Computed values

r2SCAN+D4 predicts that the (010) surface plane of monoclinic Sr5AgO6 (C2/m) (5.3-Å-thick slab) has a work function Φ of 2.0 eV. PBEsol gives the (001) surface plane of orthorhombic YNiGe2 (Cmcm) (4.1-Å-thick slab) a surface energy per unit area of 1.3 J/m². r2SCAN gives Bi substituting for As (site 6 of 6) in Ga8PAs6Sb (Pm) (1 in 12) a lattice constant a of 7.039 angstrom, a lattice constant b of 4.060 angstrom, a c-axis length of 13.44 angstrom, an avg. dopant–NN distance (4 neighbors) of 2.640 angstrom and a relative change in volume per atom of 2.175 %. MS-PBEl gives a two-dimensional crystal of monoclinic HfSeTe (P21/m) (number of layers: 2) a calculated band gap of 0.0 eV. PET-MAD-S 1.6 (machine-learned potential) predicts that monoclinic Ag6AsPSe8 (Pm) has a formation energy of -0.1 eV atom⁻¹. HISS predicts that a two-dimensional crystal of trigonal YSiTe3 (P-31m) (1 ML) has an electron band mass of 0.34 m0. DSH gives Fe substituting for Si in α-cristobalite SiO2 (P41212) (12.5% Fe) a calculated occupied-unoccupied gap of 3.932 eV, a net magnetic moment of the simulation cell (spin only) of 4 Bohr magnetons and a maximum local spin moment of 4.222 Bohr magnetons. r2SCAN gives orthorhombic Rh3Co7 (Amm2) a density of states N(E) averaged over approximately EF ± 0.2 eV of 0.774 states/eV per atom, a near-EF spin polarization of -60.27 % and a maximum local spin moment of 2.049 Bohr magnetons. HSE06 predicts that the (100) surface plane of orthorhombic In2GaAs3 (Cmc21) (4.1-Å-thick slab) has a calculated lowest direct bandgap of 2.746 eV. r2SCAN+rVV10 predicts that Cl substituting for S (site 4 of 8) in Ta2NbWS8 (P3m1) (1 in 32) has an energy of substitution of -0.8 eV. r2SCAN+SOC gives tetragonal RhPdIn2 (P4/mmm) a density of states N(E) averaged over approximately EF ± 0.4 eV of 0.426 states/eV per atom. PBEsol predicts that the (010) surface plane of monoclinic Zr2N2O (C2/m) (8.5-Å-thick slab) has a VBM depth below vacuum of 4.6 eV. HSE06 predicts that the (010) surface of Ba2SiO4 (P21/m) (5.7 Å film) has a VBM depth below vacuum of 5.4 eV. r2SCAN predicts that monoclinic Cd3Al2GaBi3Te3 (Cm) has a theoretical density of 6.058 g/cm^3, an avg. NN distance rNN of 2.734 angstrom, a lattice constant a of 7.870 angstrom, a lattice constant b of 13.63 angstrom, a c-axis length of 7.961 angstrom and an angle β between the conventional lattice vectors a and c of 109.3 °. HSE06 gives Ca2Pd2Ge (C2/c) (remark: doubtful: it includes the strain energy of another functional's geometry) a formation energy of -0.9 eV atom⁻¹. SG4 gives the (0001) surface plane of rhombohedral Sc4Co2Cu (R-3m) (14.1-Å-thick slab) (remark: doubtful: it includes the strain energy of another functional's geometry) a surface energy per unit area of 1.2 J/m². LDA gives the (10-11) surface plane of rhombohedral CuAl4 (R-3m) (7.3-Å-thick slab) a work function Φ of 4.3 eV. HSE06 predicts that neutral interstitial Al in orthorhombic In2AlSb3 (Pmmn) (24-atom supercell) has a density of states N(E) averaged over approximately EF ± 0.4 eV of 0.320 states/eV per atom. HISS predicts that the (110) surface of Co2Ni2GeSi3 (Fmm2) (8.8 Å film) (remark: doubtful) has a work function Φ of 4.8 eV. HISS predicts that a (11-20) film of IrRhZn4Si2 (about 8 Å thick) has a calculated band gap of 0.0 eV. r2SCAN+SOC predicts that cubic Ca4Cd3Ag (Im-3m) (remark: doubtful: it includes the strain energy of another functional's geometry) has a ΔH_mix relative to CaAg (Pm-3m) and CaCd (Pm-3m) of 13.21 meV per atom. DD-r2SCANH predicts that In2GaAlAs4 (Pm) has a calculated maximum bandgap in the neighbourhood of the Fermi energy of 0.956 eV and a calculated occupied-unoccupied gap of 0.956 eV. PBEsol gives orthorhombic Co3NiSiGe (Pmn21) a magnetic moment per atom of 0.3 Bohr magnetons per atom. WC gives the (10-10) surface plane of hexagonal Ti3Co2Al3 (P-62m) (17.4-Å-thick slab) a density of states N(E) averaged over approximately EF ± 0.2 eV of 0.710 states/eV per atom. HSE06 gives the (010) surface plane of monoclinic Mg2ZrO4 (C2/m) (6.6-Å-thick slab) a surface energy per unit area of 1.2 J/m². PBEsol predicts that the (311) surface plane of β1-Ni3Si (5.2-Å-thick slab) has a work function Φ of 4.7 eV. PET-OMat-S (machine-learned potential) predicts that cubic HfZr3Co4Ni4Zn4 (P-43m) has a K0 of 144 GPa. LDA predicts that a neutral Cd vacancy (site 3 of 4) in Cd4S3Se (P3m1) (32-atom cell, from the pure elements) (remark: doubtful: it includes the strain energy of another functional's geometry) has a formation enthalpy of 4.0 eV. HSE06 gives the (0001) surface plane of rhombohedral Mg3Au2Ag2 (R-3m) (13.4-Å-thick slab) a calculated band gap of 0.0 eV. r2SCAN+SOC gives the (110) surface plane of tetragonal Ti4AgZn (P4/mmm) (8.3-Å-thick slab) a work function Φ of 4.2 eV. HSE06 predicts that the (100) surface plane of orthorhombic LaTiO3 (Pnma) (11.2-Å-thick slab) has a density of states N(E) averaged over approximately EF ± 0.2 eV of 0.283 states/eV per atom. HSE06 predicts that hexagonal Ni3C (P6322) (remark: doubtful: it includes the strain energy of another functional's geometry) has a formation energy of 0.1 eV atom⁻¹. Experimentally, Ni3C (R-3c) has a formation enthalpy of 9.2 kcal/mol (298 K).